Simulation summary

Crystal, Space group, System, Functional, Remark, Result
WIr2In, P4/mmm, -, DFT-LDA, -, volume 15.3 Å³/atom
NiPd3In4, Im-3m, -, GGA-PBEsol, -, bulk modulus 139 GPa
Cu2CdSiSTe2Se, Cm, -, GGA-PBEsol, -, lowest optical phonon at the zone centre (negative if imaginary) 41.23 cm⁻¹
MnCu2Ga, P4/mmm, -, PBEsol+DMFT, not the ground state, calculated band gap 0.00 eV
VCo5, Cmmm, -, GGA-PBEsol, doubtful, volume 10.5 Å³/atom
Na2In2S3Se, C2, -, PET-MAD-S 1.6 (machine-learned potential), without LO-TO splitting, highest zone-center phonon frequency 330 cm-1
Sn2GeSi5, Cmm2, -, SCAN+rVV10, -, hole mass (harmonic mean over directions) 0.169 m_e
Ti3Ru3Ir2RhAl3, Imm2, -, PET-OMat-S (machine-learned potential), -, formation energy -0.96 eV/atom
YGaO3, R32, -, DD-RSH-CAM+SOC, -, calculated band gap 6.35 eV
Hf3TiCN3, P4/mmm, -, GGA-PBEsol, -, lowest optical phonon at the zone centre (negative if imaginary) 105.0 cm⁻¹; resistivity from phonons at 300 K (in the basal plane) 13.21 μΩ cm; resistivity from phonons at 300 K (along c) 24.14 μΩ cm; electron-phonon coupling constant λ 0.621; electrons' mean free path at 300 K 5.759 nm
Nb4CuGa, I422, -, MACE-MPA-0 (machine-learned potential), -, elastic constant C44 58.44 GPa; Poisson's ratio (Hill average) 0.354; longitudinal speed of sound in a polycrystal 5.240 km/s; transverse speed of sound in a polycrystal 2.488 km/s; elastic Debye temperature 325.2 K
BaSrTe2O8, R-3, -, HISS+SOC, -, elastic constant C13 31.35 GPa; elastic constant C33 37.28 GPa; elastic constant C44 28.71 GPa; Poisson's ratio (Hill average) 0.357; longitudinal speed of sound in a polycrystal 3.315 km/s; transverse speed of sound in a polycrystal 1.564 km/s
magnesium germanium phosphide, I-42d, -, r2SCAN meta-GGA, -, elastic constant C44 51.33 GPa; Poisson's ratio (Hill average) 0.288; longitudinal speed of sound in a polycrystal 6.326 km/s; transverse speed of sound in a polycrystal 3.451 km/s; elastic Debye temperature 409.0 K
Pd2AuZn6, P-62m, -, GGA-PBEsol, -, calculated band gap 0.00 eV
ruthenium sesquioxide, Immm, -, HSE06 hybrid DFT, doubtful, calculated band gap 0.23 eV
Mn2AlPb, I4mm, -, AM05, doubtful: it includes the strain energy of another functional's geometry, formation energy 0.16 eV/atom
Ba2N2H, C2/c, -1% biaxial strain parallel to (001), r2SCAN meta-GGA, -, longest distance from N to its first shell of neighbours 1.278 Å; strain normal to the (001) plane 0.703 %
TiZr3Mo2C3, P3m1, -, revTPSS, doubtful: it includes the strain energy of another functional's geometry, formation energy -0.50 eV/atom
CdZnSe2, Pmc2_1, -, HSE06 hybrid DFT, -, volume 26.0 Å³/atom
ScAgSe2, R3m, -1.5% uniaxial strain parallel to [0001], DFT-LDA, -, volume 22.2 Å³/atom
AgCu2Br4, I-4, on the lattice of AgCu2I4, PET-OMat-S (machine-learned potential), without LO-TO splitting, highest zone-center phonon frequency 154 cm-1
BaAl2Se4, I422, -, rSCAN, doubtful: it includes the strain energy of another functional's geometry, formation energy -1.52 eV/atom
BiSbNb2O8, P-1, -, GGA-PBEsol, -, bulk modulus 74 GPa
C2Br4S2, P2_1/c, -, mBEEF, -, mean electron effective mass 2.36 m_e
SrLaCu2As2, P-3m1, -, GGA-PBEsol, -, volume 21.2 Å³/atom
Mo3SnS7Te, P3m1, "uniaxially strained by +1% along [1-100], zero transverse strain", optB88-vdW, -, density of states within about 0.4 eV of the Fermi level 0.101 states/eV per atom
ScInGaN3, P3m1, at 6 GPa, GGA-PBEsol, without LO-TO splitting, highest zone-center phonon frequency 639 cm-1
Hf2TiS3Se3, R3, -, r2SCAN meta-GGA, -, hole mass (harmonic mean over directions) 0.268 m_e
MgAg2Al2, C2/m, under 3 GPa, r2SCAN meta-GGA, -, density of states within about 0.2 eV of the Fermi level 0.239 states/eV per atom
Ba2CuO2F, R-3m, "+2% biaxial strain in (0001), no Poisson relaxation", r2SCAN+D3(BJ)-ATM, without LO-TO splitting, highest zone-center phonon frequency 632 cm-1
BaCaAg2As2, P-3m1, "+2% biaxial strain in (11-20), no Poisson relaxation", BEEF-vdW, without LO-TO splitting, highest zone-center phonon frequency 170 cm-1
CeNI, P4/nmm, -, rVV10, -, formation energy -1.79 eV/atom